First-principles data

InGaAl2O6 in R3 / DFT (PBE) / calculated band gap: 2.97 eV
Sc3InN4 in #215, +1% biaxial strain parallel to (111) / PBEsol0 / calculated band gap: 3.79 eV
NaLiSe2 in P-6m2 / HSE06@PBE / calculated band gap: 1.17 eV
HfZrSi2O8 in #21 / DFT (PBE) / calculated band gap: 3.62 eV
ZrTi3O8 in #65 / vdW-DF / calculated band gap: 1.89 eV
ZrGeSn2S4Se4 in #156, at the lattice parameters of HfZrSn2S4Se4 / rev-vdW-DF2 (remark: doubtful: the gap is so narrow that the bands may be crossed or inverted) / calculated band gap: 0.03 eV
TaGe2Sb in #160 / PBE+SOC / calculated band gap: 0.00 eV
MgZn5Sb4 in #111 / DFT (PBE) / calculated band gap: 0.00 eV